tetragonal BeCu2SiTe4 (space group #121) / strained cells' levels (r2SCAN, without spin-orbit coupling) / electrons' deformation potential: 3.4 eV
tetragonal CuNdSb2 (space group #129) / r²SCAN (remark: 4f moments left out) / net moment: 0.00 μB per atom
tetragonal LaLi2Nb2O7 (space group #139) / r²SCAN / density: 5.21 g/cm³ / energy above competing phases: 54 meV/atom / cohesive energy: 6.29 eV/atom / states at Fermi level: 0.10 per eV per atom
2H-AgGaO2 (space group P63/mmc) / r²SCAN / shear modulus: 49 GPa / Young's modulus: 133 GPa
Zn(SCN)2 (space group C2/m) / r²SCAN / density: 2.43 g/cm³ / energy above competing phases: 320 meV/atom / cohesive energy: 4.56 eV/atom
cubic InRhSc4 (space group #216) / r²SCAN (remark: the magnetic order is undecided) / largest atomic moment: 0.06 μB / magnetisation: 0.04 T / size of the spin polarisation at Fermi level: 33 %
monoclinic O4SnZr (space group #13) / QSGW / least direct gap by QSGW: 7.05 eV
CaGe3Se4 (space group Pm) / HSE06, with r2SCAN's spin-orbit correction / computed band gap in the photodiode: 0.89 eV